Zr5In4Al (P4/mmm); r2SCAN; density 7.31 g/cm³; energy above competing phases 11 meV/atom; cohesive energy 4.61 eV/atom; states at Fermi level 0.58 per eV per atom
In2SnO5 (I41/amd); r2SCAN; density 5.83 g/cm³; energy above competing phases 198 meV/atom; cohesive energy 4.41 eV/atom
NaSc₂AsTe₂ (R3̄m), ISPIN = 1; r2SCAN; density 4.76 g/cm³; cohesive energy 4.20 eV/atom; states at Fermi level 0.039 per eV per atom
MnPdO4 (P2/m); r2SCAN; density 6.36 g/cm³; cohesive energy 4.32 eV/atom
Zn3Al4Cr2O12 (C2/m); r2SCAN+U; density 4.88 g/cm³; energy above competing phases 2 meV/atom
Zr₄CN (C2/m); r2SCAN; density 6.43 g/cm³; energy above competing phases 55 meV/atom; cohesive energy 6.88 eV/atom; states at Fermi level 0.70 per eV per atom
PtSnTe (P2₁3); r2SCAN; density 10.46 g/cm³; energy above competing phases 14 meV/atom; cohesive energy 4.29 eV/atom
A-site-ordered perovskite CaCu₃Ti₄O₁₂; r2SCAN; density 5.06 g/cm³; energy above competing phases 11 meV/atom; cohesive energy 5.91 eV/atom
NiAlW₂O₈ (P1); r2SCAN+U; density 7.79 g/cm³; energy above competing phases 48 meV/atom
Au₃In (Pmmn); r2SCAN; density 15.93 g/cm³; energy above competing phases 1 meV/atom; cohesive energy 3.31 eV/atom; states at Fermi level 0.31 per eV per atom
ZnAlSbTe (R3m); r2SCAN; density 4.88 g/cm³; energy above competing phases 9 meV/atom; cohesive energy 2.88 eV/atom
Zn2GeS4 (I-4); r2SCAN+rVV10; density 3.88 g/cm³; energy above competing phases 10 meV/atom; cohesive energy 3.54 eV/atom
GaTa4Se8 (F-43m); r2SCAN; density 8.32 g/cm³; energy above competing phases 6 meV/atom; cohesive energy 5.10 eV/atom
thortveitite-type Sc₂Ge₂O₇; r2SCAN+rVV10; density 4.24 g/cm³; energy above competing phases 37 meV/atom; cohesive energy 6.13 eV/atom
Mg2ZnAs2 (P3m1); r2SCAN; density 4.37 g/cm³; energy above competing phases 9 meV/atom
LaRhTeO6 (P-31c); r2SCAN; density 6.27 g/cm³; energy above competing phases -48 meV/atom; cohesive energy 5.10 eV/atom
Ba₂NiTeO₆ (Fm3̄m); r2SCAN+U; density 6.91 g/cm³; energy above competing phases 6 meV/atom
TbAl₂Ge₂ (P3̄m1); vdW-DF-cx; density 5.80 g/cm³; energy above competing phases -15 meV/atom; states at Fermi level 0.30 per eV per atom
famatinite Cu₃SbS₄; r2SCAN; density 4.72 g/cm³; energy above competing phases 15 meV/atom; cohesive energy 3.57 eV/atom; states at Fermi level 0.12 per eV per atom [expt.: density = 4.635 g/cm³ (famatinite, 300 K)]
DyIr₂Si₂ (P4/nmm); r2SCAN; density 12.13 g/cm³; energy above competing phases 28 meV/atom; states at Fermi level 0.43 per eV per atom
WAl4 (Cm); r2SCAN; density 6.12 g/cm³; energy above competing phases 34 meV/atom; cohesive energy 4.62 eV/atom; states at Fermi level 0.33 per eV per atom [expt.: density = 6.04 g/cm³ (X-ray)]
V₃MoO₆ (R3); r2SCAN+U+rVV10; density 5.44 g/cm³; energy above competing phases 14 meV/atom
LaPt₂Al₂ (P4/nmm), ISPIN = 1; r2SCAN; density 9.90 g/cm³; states at Fermi level 0.726 per eV per atom
ZnMoTeO₆ (P2₁2₁2); r2SCAN+rVV10; density 5.51 g/cm³; energy above competing phases 13 meV/atom; cohesive energy 4.72 eV/atom [expt.: density = 5.3 g/cm³ (orthorhombic, directly measured, not from cell)]